crystal	space group	method	result	measured
LiInSe2	No. 166	r2SCAN, of the electrons alone, at long wavelengths	n_max − n_min 0.248; refractive index 2.710	LiInSe2 (Pna21): refractive index = 2.2988 (single crystal, at 2000 nm, greatest principal value, as-grown crystal, n_Z)
rhombohedral BiFeO3	-	a switching path (energies and Berry phases in r2SCAN)	ideal switching field 11.9 MV/cm	-